DFT results

We ran r²SCAN+D3 on Ba₆N (Pnma, No. 62) and found that its D_calc is 3.85 g/cc, its energy above the convex hull of competing phases is 15 meV/atom and its D(E_F) is 0.56 per eV per atom.
We ran r²SCAN+rVV10 on NaLa2Sb2Se2I (P4/nmm) and found that its volume per atom is 29 Å3/atom.
When TlZnScSe₃ (Cmcm, No. 63) is calculated with HSE06, the net magnetic moment μ is 0.0 Bohr magnetons per atom.
When AgZnAlTe₃ (Cm, No. 8) is calculated with HSE06 with spin-orbit coupling, the calculated energy gap is 1.5 eV.
When rock-salt LaSb is calculated with r²SCAN, the net magnetic moment μ is 0.0 Bohr magnetons per atom.
When Rb₂CO₃ (P2₁/c, No. 14) is calculated with r²SCAN+rVV10, the bulk modulus B is 31 GPa.
When Ti₅Al₃N₃ (P3m1, No. 156) (compare: mixture) is calculated with LDA, the V_LDA is 12.29 Å3/atom and the energy of formation ΔE_f (DFT-LDA) is -1.387 eV per atom.
We ran BEEF-vdW, on RPBE's structures on the (11-22) PdBi surface (P6₃/mmc, No. 194) (slab: large) and found that its BEEF-vdW hydrogen adsorption energy E_ads is 0.27 eV, its CO adsorption energy (BEEF-vdW) is -0.78 eV and its ΔE_H* − ΔE_CO* (BEEF-vdW) is 1.05 eV.
When CdSiP2 (I-42d) is measured, the band gap is 2.2 eV. We ran r²SCAN on CdSiP₂ (Pna2₁, No. 33) and found that its calculated energy gap is 1.9 eV.
When Ti4TaN5 (C2/m) (no spin) is calculated with r²SCAN, the D_calc is 7.54 g/cc, the cohesion energy is 6.84 eV per atom and the D(E_F) is 0.431 per eV per atom.
We ran r²SCAN on Ba₂LaReO₆ (C2/m, No. 12) and found that its volume per atom is 16 Å3/atom.
We ran r²SCAN on Mo₃OsPt₂ (P4/mmm, No. 123) and found that its formation energy from the elements is -0.2 eV per atom.
When the (210) Li₄Ta₃W₄Re₃N₁₆ surface (Amm2, No. 38) is calculated with PBEsol, the work function φ is 4.1 eV.
We ran PBEsol, at the ground state's structure on LiGdOSe (P4/nmm, No. 129) and found that its estimated energy separation from the Ce³⁺ 5d state to the conduction band minimum is 0.18 eV.
When the (010) Co₂Ge₃ surface (C2/c, No. 15) is calculated with r²SCAN, the work function φ is 4.6 eV.
When LiCuSiS3 (Cc) is calculated with r²SCAN+rVV10, the rigidity modulus is 28 GPa and the elastic modulus is 72 GPa.